crystal	space group	theory	volume [Å³ per atom]
LiCuCdSiSe2S2	C2	r²SCAN+rVV10	21
Ta3Se7	P-3	r²SCAN+rVV10	24
NaCuTa2N4	P-3m1	r²SCANh	12
HgZnGeS4	I-4	HSE06+D3	21
Pb2UO5	C2/c	HSE06+D3	16
CsLa7Al4Si4As2Te2	R-3m	r²SCAN+rVV10	28
CsCu3O4	Cmmm	r2SCAN meta-GGA	18
NaSiSe2	P-1	r²SCAN+rVV10	26
Bi3Mn2SbSeS7	P21/m	r²SCAN+rVV10	23
Cu14Ni2Te15	Pm	DFT (PBEsol)	22
Nb3Si2Se4S2F6	P3	optB86b-vdW	19
Sr7Cd4As4Te5	R-3m	r²SCAN+rVV10	31
In2Ta3S6	P321	r2SCAN meta-GGA	22
BaSrCuMgO2SeF	P4/nmm	HSE06+D3	16
SrTh3RuS3	P4/mmm	r²SCAN+rVV10	24
Li3EuNb20O31N	P1	r2SCAN meta-GGA	13